La₂Nb₂O₇ [No. 12], fixed La₂Ti₂O₇ cell | HSE06 (remark: doubtful: a missing or small moment may come from starting with too little spin, or none) | calculated band gap: 0.42 eV
CdSnMg₂O₄ [No. 25] | rev-vdW-DF2 | onset of strong absorption (10 per μm): 1.614 eV | reflectance at 589 nm: 24.84 % | refractive index at 589 nm: 2.419 | extinction coefficient at 589 nm: 1.088 | refractive index at 193 nm: 1.691 | extinction coefficient at 193 nm: 1.034
chalcopyrite CuGaSe₂ [No. 122], +0.8% biaxial strain parallel to (110) | PBEsol | median energy of the optical transitions: 2.802 eV | energy relative to the unstrained cell: 1.056 meV/atom | mean in-plane stress, positive in tension: 1.018 GPa
Cr₅Ir [No. 123], -1.5% biaxial strain parallel to (001) | OFR2 (remark: doubtful) | magnetic moment: 0.27 μB per atom
LiYI₄ [No. 2] | LDA (remark: doubtful: it includes the strain energy of another functional's geometry) | energy relative to the P2/m order: -6.774 meV/atom
Ti₃Si₄C₇ [No. 160], 4.5 GPa | r2SCAN | lattice constant a: 3.142 Å | lattice constant c: 55.28 Å | density: 3.585 g/cm³ | mean distance to the nearest neighbour: 1.914 Å | shortest distance from Si to its first shell of neighbours: 1.870 Å | longest distance from Si to its first shell of neighbours: 1.913 Å
Cs₂InF₅ [No. 123] | r2SCAN+D3(BJ) (remark: doubtful) | hole mass (harmonic mean over directions): 6.438 m_e
CAtN [No. 160] | rVV10 | lowest optical phonon at the zone centre (negative if imaginary): 162.0 cm⁻¹
Pt₄NiCd [No. 123] | HSEsol (remark: doubtful) | spin polarisation near the Fermi level: -19.28 %
FeCo₃Ni₄ [No. 71], fixed FePt₃Ni₄ cell | PBEsol | density of states within about 0.2 eV of the Fermi level: 1.358 states/eV per atom | spin polarisation near the Fermi level: -76.16 % | largest spin moment on one atom: 2.798 μB
ordered RuAs₁.₅P₀.₅ [No. 6], +1.2% biaxial strain parallel to (001) | r2SCAN0 | calculated band gap: 1.65 eV
Nb₂ZrSe₆ [No. 12] | r2SCAN+D3(BJ) | mean distance from the Zr site to its 6 nearest neighbours: 2.665 Å